Computed values

DFT (r2SCAN) gives monoclinic MgCd<sub>2</sub>ZnTe<sub>4</sub> (space group Cm) (shear strain of +4.5% between the [100] and [010] directions) a hole mass (harmonic mean over directions) of 0.295 m_e, an energy relative to the unstrained cell of 2.514 meV/atom and a shear stress of 0.539 GPa. PBE+D3(BJ) predicts that trigonal InGa<sub>3</sub>Se<sub>3</sub>S (space group P3m1) has a hole mass (harmonic mean over directions) of 0.241 m_e. DFT-PBE gives monoclinic ordered Hf<sub>0.5</sub>Zr<sub>0.5</sub>O<sub>2</sub> (space group Pc) a hole mass (harmonic mean over directions) of 1.842 m_e. DFT-PBEsol gives hexagonal gadolinium chloride (space group P6<sub>3</sub>/m) (+1% strain applied along the [0001] axis) (remark: doubtful) a hole mass (harmonic mean over directions) of 1.850 m_e. WC gives trigonal In<sub>2</sub>AlP<sub>2</sub>As (space group P3m1) a hole mass (harmonic mean over directions) of 0.106 m_e. DFT (LDA) predicts that monoclinic Mg<sub>4</sub>Zn<sub>3</sub>O<sub>7</sub> (space group Cm) (+1.5% strain applied along the [001] axis) (remark: doubtful) has a hole mass (harmonic mean over directions) of 1.401 m_e. DFT-PBEsol predicts that BaSrHfSnO6 (space group Pmmm) (+1.6% uniaxial strain along [010], other dimensions held) (remark: doubtful) has a hole mass (harmonic mean over directions) of 1.150 m_e. DFT (r2SCAN) predicts that cubic thallium hexachlorostannate (space group Fm-3m) (remark: doubtful) has a hole mass (harmonic mean over directions) of 1.584 m_e. DFT-PBE predicts that In2GeSiO7 (space group Cm) (-1.5% biaxial strain in the (001) plane) (remark: doubtful) has a hole mass (harmonic mean over directions) of 2.459 m_e. DFT (r2SCAN) predicts that tetragonal Sr<sub>2</sub>HfSnO<sub>6</sub> (space group P4/mmm) (remark: doubtful) has a hole mass (harmonic mean over directions) of 1.353 m_e. PBE+D3(BJ) predicts that trigonal Pb<sub>2</sub>CaI<sub>6</sub> (space group P3m1) has a hole mass (harmonic mean over directions) of 0.891 m_e. DFT-PBE gives MgGa2S2Se2 (space group C2) (+1.5% biaxial strain in the (001) plane) a hole mass (harmonic mean over directions) of 0.523 m_e, an energy relative to the unstrained cell of 2.633 meV/atom and a mean in-plane stress, positive in tension of 1.075 GPa.